Relaxed structures from a DFT study of Zr in place of Hf at the 180° domain wall on (010) in polar orthorhombic (Pca21) HfO2

They can include metastable forms and reference structures, such as a clean host or a free molecule. Learned potentials proposed many of the starting structures, and made any amorphous part.

The defect with the wall at one place (Hf71O144Zr), relaxed in r2SCAN+rVV10:
216
Lattice="5.1112 5.1266 0 -5.1112 5.1266 0 -0.0006 -0.0001 44.4468" pbc="T T T"
O -1.323 1.507 0.005
O 1.234 3.729 0.005
O -1.322 3.964 0.005
O 3.789 3.964 0.005
O -3.878 6.187 0.004
O 1.233 6.187 0.005
O -1.323 6.633 0.005
O 1.234 8.856 0.006
Hf 0.027 2.483 1.191
Hf -2.529 5.209 1.191
Hf 2.582 5.209 1.191
Hf 0.027 7.61 1.191
O 1.792 1.858 2.179
O -0.764 5.833 2.179
O 4.348 5.834 2.178
O 1.792 6.984 2.179
O -0.881 3.306 2.781
O -3.437 4.385 2.781
O 1.675 4.385 2.782
O -0.881 8.433 2.781
Hf -2.629 2.718 3.821
Hf 2.482 2.718 3.821
Hf -0.074 4.973 3.821
Hf -0.074 10.099 3.821
O -1.336 1.36 4.755
O -3.892 6.33 4.755
O 1.219 6.33 4.755
O -1.336 6.487 4.755
O 1.222 3.779 5.17
O -1.334 3.911 5.17
O 3.778 3.911 5.17
O 1.222 8.906 5.17
Hf -0.058 2.398 6.104
Hf -2.613 5.292 6.104
Hf 2.498 5.292 6.104
Hf -0.058 7.524 6.104
O 1.809 1.902 7.056
O -0.746 5.788 7.055
O 4.365 5.788 7.055
O 1.809 7.029 7.055
O -0.755 3.225 7.796
O -3.31 4.464 7.796
O 1.801 4.464 7.796
O -0.755 8.352 7.796
Hf -2.623 2.733 8.751
Hf 2.488 2.733 8.751
Hf -0.068 4.956 8.751
Hf -0.068 10.083 8.75
O 1.211 1.225 9.662
O 1.211 6.352 9.662
O -1.345 6.463 9.662
O 3.766 6.463 9.662
O 1.212 3.789 10.108
O -1.344 3.899 10.108
O 3.767 3.899 10.109
O 1.211 8.916 10.108
Hf -0.067 2.392 11.019
Hf -2.623 5.297 11.019
Hf 2.488 5.297 11.019
Hf -0.067 7.518 11.019
O 1.809 1.905 11.969
O -0.746 5.782 11.969
O 4.365 5.782 11.969
O 1.809 7.032 11.969
O -0.746 3.219 12.72
O -3.301 4.469 12.72
O 1.81 4.469 12.72
O -0.746 8.345 12.72
Hf -2.623 2.733 13.668
Hf 2.488 2.733 13.668
Hf -0.068 4.954 13.668
Hf -0.068 10.081 13.668
O 1.21 1.225 14.579
O 1.21 6.351 14.58
O -1.345 6.461 14.58
O 3.766 6.461 14.58
O 1.21 3.787 15.026
O -1.345 3.899 15.026
O 3.766 3.899 15.026
O 1.21 8.914 15.026
Hf -0.07 2.391 15.936
Hf -2.625 5.295 15.937
Hf 2.487 5.295 15.937
Hf -0.069 7.518 15.936
O 1.798 1.898 16.893
O -0.757 5.788 16.893
O 4.356 5.786 16.892
O 1.8 7.026 16.891
O -0.749 3.222 17.632
O -3.303 4.465 17.634
O 1.807 4.463 17.633
O -0.747 8.349 17.633
Hf -2.616 2.726 18.583
Hf 2.497 2.726 18.583
Hf -0.061 4.957 18.582
Hf -0.06 10.086 18.585
O -1.337 1.345 19.515
O -3.891 6.34 19.524
O 1.218 6.339 19.516
O -1.337 6.471 19.519
O 1.216 3.759 19.932
O -1.339 3.92 19.934
O 3.772 3.922 19.931
O 1.217 8.889 19.934
Hf -0.079 2.407 20.867
Hf -2.63 5.278 20.866
Hf 2.473 5.277 20.864
Hf -0.076 7.532 20.868
O 1.646 1.794 21.935
O -0.889 5.865 21.909
O 4.208 5.868 21.902
O 1.663 6.937 21.913
O -0.761 3.262 22.515
O -3.306 4.399 22.507
O 1.785 4.407 22.502
O -0.775 8.392 22.503
Hf -2.527 2.639 23.501
Hf 2.586 2.645 23.5
Hf 0.03 5.045 23.498
Zr 0.041 10.19 23.491
O -1.324 1.406 24.703
O 1.24 3.628 24.687
O -1.317 4.069 24.686
O 3.795 4.07 24.684
O -3.868 6.3 24.71
O 1.237 6.29 24.682
O -1.316 6.527 24.685
O 1.245 8.748 24.693
Hf -0.107 2.652 25.878
Hf -2.662 5.044 25.879
Hf 2.448 5.05 25.873
Hf -0.111 7.776 25.873
O -1.873 3.273 26.867
O 3.232 3.272 26.859
O 0.678 4.428 26.861
O 0.678 9.553 26.863
O 0.789 1.83 27.475
O -1.761 5.873 27.468
O 3.346 5.868 27.472
O 0.795 6.954 27.464
Hf -0.012 0.159 28.507
Hf -0.011 5.286 28.506
Hf -2.567 7.541 28.506
Hf 2.544 7.539 28.507
O 1.251 3.772 29.44
O -1.304 3.928 29.44
O 3.806 3.927 29.439
O 1.251 8.897 29.44
O -1.307 1.352 29.857
O -3.862 6.347 29.857
O 1.248 6.347 29.855
O -1.307 6.479 29.855
Hf -0.028 2.733 30.788
Hf -2.583 4.966 30.788
Hf 2.527 4.966 30.789
Hf -0.028 7.86 30.789
O -1.894 3.229 31.741
O 3.216 3.229 31.741
O -4.45 4.47 31.741
O 0.661 4.47 31.741
O 0.667 1.905 32.481
O -1.887 5.793 32.48
O 3.223 5.793 32.481
O 0.668 7.031 32.48
Hf -0.02 0.174 33.435
Hf -0.02 5.3 33.435
Hf -2.576 7.524 33.435
Hf 2.535 7.524 33.435
O 1.256 3.792 34.349
O -1.3 3.906 34.349
O 3.811 3.906 34.349
O 1.256 8.919 34.349
O -1.3 1.342 34.793
O -3.856 6.355 34.793
O 1.255 6.356 34.793
O -1.3 6.469 34.792
Hf -0.021 2.737 35.705
Hf -2.577 4.961 35.705
Hf 2.534 4.961 35.705
Hf -0.021 7.863 35.705
O -1.889 3.23 36.662
O -4.444 4.468 36.662
O 0.667 4.468 36.662
O -1.888 8.356 36.662
O 0.658 1.905 37.401
O -1.897 5.791 37.401
O 3.214 5.791 37.401
O 0.658 7.032 37.401
Hf -0.031 0.169 38.352
Hf -0.031 5.295 38.352
Hf -2.587 7.528 38.352
Hf 2.524 7.528 38.352
O 1.245 3.782 39.287
O -1.31 3.914 39.287
O 3.801 3.914 39.287
O 1.245 8.908 39.287
O -1.309 1.364 39.702
O -3.864 6.332 39.702
O 1.247 6.332 39.702
O -1.309 6.49 39.702
Hf -0.015 2.72 40.635
Hf -2.571 4.975 40.635
Hf 2.54 4.975 40.635
Hf -0.015 7.847 40.635
O -1.762 3.309 41.676
O -4.317 4.386 41.677
O 0.794 4.386 41.677
O -1.762 8.436 41.676
O 0.674 1.859 42.278
O -1.881 5.836 42.278
O 3.23 5.836 42.277
O 0.674 6.986 42.278
Hf 2.439 2.484 43.264
Hf -0.117 5.21 43.265
Hf 4.994 5.21 43.264
Hf 2.439 7.611 43.264

The defect with the wall at one place (Hf71O144Zr), relaxed in r2SCAN+rVV10:
216
Lattice="5.1112 5.1266 0 -5.1112 5.1266 0 -0.0006 -0.0001 44.4468" pbc="T T T"
O -1.324 1.506 0.005
O 1.233 3.729 0.006
O -1.323 3.963 0.006
O 3.788 3.963 0.005
O -3.879 6.186 0.005
O 1.232 6.186 0.005
O -1.324 6.633 0.005
O 1.233 8.855 0.006
Hf 0.026 2.483 1.191
Hf -2.53 5.209 1.191
Hf 2.581 5.209 1.191
Hf 0.026 7.61 1.191
O 1.792 1.858 2.179
O -0.764 5.834 2.179
O 4.347 5.834 2.179
O 1.792 6.985 2.179
O -0.882 3.307 2.781
O -3.438 4.386 2.781
O 1.673 4.386 2.782
O -0.882 8.433 2.781
Hf -2.63 2.719 3.821
Hf 2.481 2.719 3.821
Hf -0.074 4.973 3.821
Hf -0.074 10.1 3.821
O -1.337 1.362 4.755
O -3.892 6.331 4.755
O 1.219 6.331 4.755
O -1.336 6.488 4.755
O 1.222 3.78 5.17
O -1.334 3.912 5.17
O 3.777 3.912 5.17
O 1.222 8.907 5.17
Hf -0.058 2.399 6.104
Hf -2.613 5.293 6.104
Hf 2.498 5.293 6.104
Hf -0.058 7.526 6.104
O 1.81 1.903 7.055
O -0.746 5.789 7.055
O 4.365 5.789 7.055
O 1.81 7.03 7.055
O -0.755 3.227 7.795
O -3.31 4.466 7.796
O 1.801 4.466 7.796
O -0.755 8.353 7.796
Hf -2.623 2.735 8.751
Hf 2.488 2.735 8.751
Hf -0.067 4.958 8.751
Hf -0.067 10.084 8.751
O 1.212 1.227 9.662
O 1.212 6.354 9.662
O -1.344 6.465 9.662
O 3.767 6.465 9.662
O 1.212 3.791 10.108
O -1.344 3.901 10.108
O 3.768 3.901 10.109
O 1.212 8.918 10.108
Hf -0.066 2.393 11.019
Hf -2.622 5.299 11.019
Hf 2.489 5.299 11.019
Hf -0.066 7.52 11.019
O 1.811 1.908 11.968
O -0.744 5.784 11.968
O 4.367 5.784 11.968
O 1.811 7.035 11.968
O -0.745 3.22 12.72
O -3.3 4.472 12.72
O 1.811 4.471 12.72
O -0.744 8.347 12.72
Hf -2.623 2.736 13.668
Hf 2.488 2.736 13.668
Hf -0.067 4.956 13.668
Hf -0.067 10.083 13.668
O 1.211 1.229 14.577
O 1.211 6.356 14.578
O -1.345 6.463 14.577
O 3.766 6.463 14.577
O 1.211 3.792 15.027
O -1.344 3.9 15.027
O 3.767 3.9 15.027
O 1.211 8.919 15.026
Hf -0.067 2.393 15.935
Hf -2.623 5.299 15.935
Hf 2.489 5.299 15.935
Hf -0.067 7.52 15.935
O 1.811 1.908 16.884
O -0.745 5.784 16.884
O 4.367 5.784 16.884
O 1.811 7.035 16.884
O -0.745 3.221 17.636
O -3.3 4.473 17.637
O 1.811 4.472 17.636
O -0.743 8.347 17.637
Hf -2.623 2.736 18.584
Hf 2.49 2.736 18.584
Hf -0.067 4.956 18.583
Hf -0.067 10.083 18.585
O 1.211 1.229 19.497
O 1.21 6.355 19.494
O -1.344 6.464 19.496
O 3.766 6.464 19.493
O 1.211 3.789 19.941
O -1.344 3.901 19.942
O 3.766 3.901 19.942
O 1.212 8.918 19.944
Hf -0.068 2.396 20.851
Hf -2.621 5.298 20.853
Hf 2.484 5.297 20.852
Hf -0.067 7.519 20.853
O 1.793 1.895 21.817
O -0.751 5.786 21.807
O 4.348 5.789 21.8
O 1.8 7.027 21.811
O -3.284 4.461 22.55
O 1.814 4.464 22.55
O -0.75 8.344 22.547
O -0.739 3.219 22.553
Hf -2.61 2.729 23.504
Hf 2.499 2.728 23.505
Hf -0.055 4.962 23.502
Zr -0.058 10.096 23.498
O -3.88 6.347 24.45
O 1.225 6.341 24.438
O -1.329 6.474 24.437
O -1.335 1.357 24.45
O 1.222 3.768 24.853
O -1.331 3.927 24.852
O 3.774 3.92 24.858
O 1.228 8.889 24.858
Hf -0.07 2.413 25.793
Hf -2.624 5.28 25.791
Hf 2.483 5.282 25.79
Hf -0.071 7.536 25.788
O 1.673 1.819 26.837
O -0.88 5.871 26.83
O 4.229 5.872 26.833
O 1.672 6.944 26.834
O -0.764 3.274 27.432
O -3.317 4.419 27.432
O 1.792 4.418 27.431
O -0.762 8.398 27.431
Hf -2.527 2.644 28.42
Hf 2.585 2.646 28.42
Hf 0.029 5.048 28.42
Hf 0.03 10.174 28.419
O -1.32 1.401 29.607
O 1.236 3.623 29.607
O -1.32 4.069 29.607
O 3.792 4.07 29.607
O -3.875 6.292 29.608
O 1.236 6.292 29.607
O -1.319 6.527 29.606
O 1.236 8.749 29.607
Hf -0.114 2.646 30.794
Hf -2.669 5.046 30.794
Hf 2.442 5.047 30.793
Hf -0.114 7.772 30.793
O -1.877 3.272 31.783
O 3.234 3.272 31.782
O 0.678 4.42 31.782
O 0.678 9.547 31.782
O 0.794 1.821 32.383
O -1.761 5.871 32.382
O 3.35 5.871 32.383
O 0.794 6.948 32.382
Hf -0.015 0.155 33.423
Hf -0.015 5.281 33.423
Hf -2.571 7.537 33.423
Hf 2.54 7.537 33.423
O 1.247 3.766 34.359
O -1.309 3.926 34.359
O 3.802 3.926 34.359
O 1.247 8.893 34.359
O -1.312 1.351 34.771
O -3.867 6.341 34.771
O 1.244 6.341 34.771
O -1.312 6.478 34.771
Hf -0.031 2.728 35.707
Hf -2.587 4.964 35.707
Hf 2.524 4.964 35.707
Hf -0.031 7.855 35.707
O -1.888 3.232 36.666
O -4.444 4.46 36.666
O 0.668 4.46 36.666
O -1.888 8.359 36.666
O 0.667 1.897 37.394
O -1.889 5.795 37.393
O 3.222 5.795 37.393
O 0.667 7.023 37.393
Hf -0.032 0.165 38.351
Hf -0.032 5.291 38.351
Hf -2.588 7.527 38.351
Hf 2.523 7.527 38.351
O 1.243 3.778 39.288
O -1.313 3.914 39.288
O 3.798 3.914 39.288
O 1.243 8.904 39.288
O -1.311 1.363 39.7
O -3.866 6.329 39.7
O 1.245 6.329 39.7
O -1.311 6.489 39.7
Hf -0.017 2.718 40.635
Hf -2.573 4.974 40.635
Hf 2.538 4.974 40.636
Hf -0.017 7.845 40.635
O -1.763 3.308 41.677
O -4.318 4.384 41.678
O 0.793 4.384 41.677
O -1.763 8.435 41.677
O 0.674 1.857 42.277
O -1.881 5.835 42.277
O 3.23 5.835 42.277
O 0.675 6.983 42.277
Hf 2.438 2.484 43.265
Hf -0.118 5.209 43.265
Hf 4.993 5.208 43.265
Hf 2.437 7.61 43.265
